LAK on r²SCAN geometries predicts that BAs (F-43m) with Be on 3.12% of the B sites (1.1×10²¹ cm⁻³) (periodic array of neutral dopants, at the undoped r2SCAN lattice, no spin-orbit coupling) (remark: not checked against measurements) has a shift with doping of the lowest-lying state of the split conduction band minimum (CBM) of 0.077 eV, a fraction of conduction-band-edge spectral weight in the lowest of the split levels of 88 %, a conduction band edge shift ΔEc on doping (second-lowest split level) of 0.128 eV and a spectral weight of the second-lowest sublevel of the split CBM of 10 %.
TASK on r²SCAN+rVV10 geometries predicts that 2H-MoS₂ (space group P63/mmc) with Hf replacing 4.17% of the Mo atoms (7.7×10²⁰ cm⁻³) (non-SOC calculation, bulk layered phase, ordered array of charge-neutral dopants, undoped lattice constants from r2SCAN+rVV10) (remark: not checked against measurements; its carriers just fill a band of the ordered array, and might be free in a random alloy) has a shift with doping of the lowest-lying state of the split conduction band minimum (CBM) of -0.032 eV, a fraction of conduction-band-edge spectral weight in the lowest of the split levels of 22 %, a conduction band edge shift ΔEc on doping (second-lowest split level) of 0.041 eV, a spectral weight of the second-lowest sublevel of the split CBM of 55 %, a doping-induced shift of the third-lowest CBM sublevel of 0.102 eV and a weight of the third-lowest level split from the CBM of 15 %.